When a-Al2O3/a-SiO2 interface with a nearby oxygen vacancy (0.1 Å deep in the a-SiO2 layer measured from interface 2, bonded to 1 Al and 1 Si) is calculated with TASK (remark: one site in one model; a nearby site is lower; a lower state of another sort isn't counted; includes a wider rearrangement of the stack; not converged with the cell's size; the same calculation in HSE06 missed its lab check), the (+2/0) charge transition level above the VBM of amorphous Al2O3 is 1.00 eV.

We ran HSE06 on C on O's site next to Mg on Si's site in α-quartz SiO2 (P3221) (charge -1, spin 1/2, about C1 symmetry, nucleus: O with 2 Si at 1.60 to 1.65 Å, 2.83 Å from the atom with the most spin) and found that its p-orbital spin population in the atom's PAW sphere is 0.004 electrons.

When an O atom (bonded to 1 In, 1 Ga and 1 Zn; 3.30 Å from the defect) at interstitial H (charge +1; as a hydroxyl; nearest metals Ga at 2.4 Å, In at 2.5 Å, Ga at 2.7 Å, Ga at 2.8 Å and In at 3.2 Å) in amorphous In-Ga-Zn oxide (In:Ga:Zn = 2:2:1) is calculated with r²SCAN (remark: such values missed their lab check; a learned potential made the glass), the C_Q(¹⁷O) is 5.20 MHz and the η_Q is 0.16.

When Bi on W's site at the top of the slip by 1/2[11-1] on (112) in W (#229) is calculated with r²SCAN (remark: not checked against measurements), the segregation energy at the site closest to the fault plane (negative = bound) is -1.718 eV.

We ran ωB97M-V//ωB97X-D3(BJ) on the electron-induced heterolysis B(NH2)3 → B(NH2)2⁺ + NH2⁻ in the gas phase (remark: not checked against measurements) and found that its thermodynamic threshold (T = 0 K) is 10.40 eV.

When gaseous CFBr (name: bromofluoromethylene) is calculated with binary-encounter-Bethe (BEB) theory on Hartree-Fock orbitals with an ωB97M-V threshold (remark: not checked against measurements), the electron-impact ionisation rate coefficient for Maxwellian electrons at kT = 2 eV is 1.4e-16 m³/s, the electron-impact ionisation rate coefficient for Maxwellian electrons at kT = 3 eV is 1.2e-15 m³/s, the electron-impact ionisation rate coefficient for Maxwellian electrons at kT = 5 eV is 8.2e-15 m³/s and the electron-impact ionisation rate coefficient for Maxwellian electrons at kT = 10 eV is 4.3e-14 m³/s.

When the elementary step *CH4 → *CH3 + *H on the Si/Ti-terminated (131) facet of TiSi2 (C54 structure, a < b < c) is calculated with harmonic transition-state theory on r²SCAN+rVV10//rev-vdW-DF2 (remark: the same calculation in rev-vdW-DF2 missed its lab check on barriers), the decadic logarithm of the forward rate coefficient in s⁻¹ at 200 °C is 3.2, the decadic logarithm of the forward rate coefficient in s⁻¹ at 300 °C is 4.8, the decadic logarithm of the forward rate coefficient in s⁻¹ at 400 °C is 5.9, the log10 of the reverse rate constant in s⁻¹ at 300 °C, per site at unit coverages is 8.3 and the log10 of the reactive sticking coefficient at 300 °C is -5.2.

When B on N's site in h-BN (P63/mmc) (at the measured lattice, charge -2, atom: N with 3 B at 1.42 to 1.55 Å, 2.8 Å from the defect) is calculated with PBEsol ΔSCF on r²SCAN geometries (remark: such values missed their lab check), the N 1s XPS chemical shift relative to the defect-free host is -2.51 eV.

We ran LAK on an O vacancy in a stack of amorphous HfO2 between Pt(111) electrodes (7.9 Å from the electrode's outer plane at interface 2, in the amorphous HfO2, at a site bonded to 3 Hf, 9.9×10¹³ per cm²) (remark: one site in one model; includes a wider rearrangement of the stack; a lone defect's would differ; run without spin; not checked against measurements) and found that its E_form (E_F = electrode Fermi level, μ referenced to molecular O2) is 3.57 eV, its scavenging energy for moving this site's O to an interstitial site inside the electrode (negative = favourable) is 4.53 eV and its energy to move O from this site to the nearer interface (negative if favorable) is 2.11 eV.

We ran r²SCAN on r²SCAN+rVV10 geometries on a surface O atom (bonded to H and 2 Hf; 0.1 Å above the adsorbate-free surface's top heavy atom) beside reacted H2O2 (split into HO2 (on Hf) and H (on O)) on clean monoclinic HfO2(-111) surface (areal coverage of 0.76 per square nanometer) (remark: other products may be lower) and found that its ground-state Bader charge of O is -1.31 e and its q_Bader(O) with the core hole (hole charge included) is -0.81 e.

We ran r²SCAN+rVV10 with spin–orbit coupling on Pd on Mo's site in free-standing monolayer 2H-MoS2 (remark: its spin or shape changed in this method; such values missed their lab check) and found that its (+/0) defect level above the top of the valence band is 0.28 eV, its (+/0) defect level below the bottom of the conduction band is 1.45 eV, its vacuum-aligned ε(+1/0) is -5.85 eV, its (0/-) defect level above the top of the valence band is 1.31 eV, its (0/-) defect level below the bottom of the conduction band is 0.42 eV and its vacuum-aligned ε(0/-1) is -4.81 eV.

When the Al(CH3)BrCl* → Al(CH3)Br* + Cl* step on the Al-terminated γ-TiAl(110) slab is calculated with r²SCAN+rVV10//rev-vdW-DF2 (remark: this method puts whole depositions too far uphill; the slab's lower magnetic state isn't used), the reaction energy relative to isolated adsorbed species, without coadsorbate interactions is 0.21 eV.

We ran r²SCAN+rVV10//rev-vdW-DF2 on the reaction SiH3N(C(CH3)(NCH3))(CH3)* → SiH2N(C(CH3)(NCH3))(CH3)* + H* on Ru/Si-terminated CsCl-type RuSi(110) (remark: the same calculation in rev-vdW-DF2 missed its lab check; it probably has a faster way to split; no saddle was found on the path) and found that its maximum energy along the proposed reaction path, relative to the adsorbed reactant is 0.31 eV and its barrier along the proposed path, relative to the gas-phase reactant is -2.19 eV.

We ran HSE06//r²SCAN+rVV10 on AlN(10-10), bare before modification, with each of 3.2 N per nm² replaced by 3 Cl (surface unit cell of 0.93 nm²) and found that its ΔV_vac relative to the unmodified surface, referenced to the bulk-like potential in the slab interior is 1.96 eV.

When self-trapped holes (a peroxide at charge +2) in amorphous In-Ga-Zn oxide (In:Ga:Zn = 4:2:3) (on atoms within a few Å of an O site at the top of the valence band, originally bonded to In at 2.10 Å, In at 2.11 Å, In at 2.17 Å, Zn at 2.34 Å, Fermi level at the conduction band minimum, against the perfect film) is calculated with HISS (remark: a learned potential made the glass; not checked against measurements, and a related check on crystals missed; one site in one model), the formation energy in charge state +2 is 3.99 eV.

We ran ωB97M-V without VV10//ωB97X-D3(BJ) on gaseous IrH2Cl2 (name: dichlorodihydridoiridium) (remark: not checked against measurements) and found that its mean static electronic polarisability is 10.8 Å^3.

We ran optB88-vdW//rev-vdW-DF2 on the reaction CH2NH2* → CH2NH* + H* on Si-terminated TiSi(210) (axes b < c < a) (remark: the same calculation in rev-vdW-DF2 missed its lab check) and found that its intrinsic activation energy of the surface step, from the adsorbed reactant is 1.12 eV.

When the point defect K_Ge in diamond-cubic Ge (#227) (under the most favourable growth conditions for the dopant, Δμ_K = -0.58 eV and Δμ_Ge = 0 eV relative to the elemental phases) is calculated with r²SCAN with HSE06 band edges (remark: an unsure finite-size correction; not converged with the cell's size; not checked against measurements), the formation energy (charge -1, Fermi level at VBM) is 4.46 eV, the formation energy (charge -2, Fermi level at VBM) is 5.00 eV, the formation energy (charge -3, Fermi level at VBM) is 5.75 eV and the defect formation energy at mid-gap is 4.08 eV.

We ran PBE0-D3(BJ) on gaseous NH2CH2CH2NH2 and found that its permanent electric dipole moment is 1.86 D, its HOMO level is -6.58 eV, its calculated frontier orbital energy gap is 6.34 eV, its zero-point energy is 292.3 kJ/mol and its S⦵ at 298 K is 303 J/(mol K).

When the reaction Mo(acac)* + H* → Mo* + Hacac* on Mo(110) (Hacac: acetylacetone (enol), acac: acetylacetonate) is calculated with RPBE//rev-vdW-DF2 (remark: this method puts whole depositions too far uphill), the reaction energy relative to isolated adsorbed species, without coadsorbate interactions is 1.20 eV.

We ran r²SCAN + Boltzmann transport with electron-phonon scattering on L12 ScPt3 (#221) (remark: this method missed its lab check on Hall coefficients for a constant mean free path) and found that its normal Hall coefficient at 295 K (low field, negative for n-type conduction) is 2.47 ×10⁻¹⁰ m³/C and its phonon-limited Hall mobility μ_H at 295 K is 15 cm²/Vs.

We ran r²SCAN+rVV10 on rescaled PBEsol geometries on the solute W on the (111) surface of Cu (Fm-3m) (unreconstructed, with the A step (close-packed, with a square microfacet), on the vicinal (557) surface with terraces 12.4 Å wide, one W per 7.6 Å of step, with W in place of a top-layer Cu atom in the terrace's middle) and found that its W magnetic moment is 0.4 μB.

We ran PBEsol + Landauer transport on the Σ9 (114)/[1-10] symmetrical tilt grain boundary of fcc gold (remark: the same calculation in r2SCAN missed its lab check; a lower structure may exist; may depend on the cell's size) and found that its AR is 0.151 fΩ m², its mean electron reflectivity is 11.7 % and its Landauer conductance per unit cross-sectional area is 0.7754 ×10¹⁵ S/m².

When the reaction cymene* → cyclo[C(CH(CH2)(CH3))CHCHC(CH3)CHCH]* + H* on Ru(10-15) (cymene: p-cymene) is calculated with optB88-vdW//rev-vdW-DF2 (remark: the same calculation in rev-vdW-DF2 missed its lab check), the intrinsic activation energy of the surface step, from the adsorbed reactant is 0.47 eV and the transition-state energy relative to the gas-phase reactant is -2.29 eV.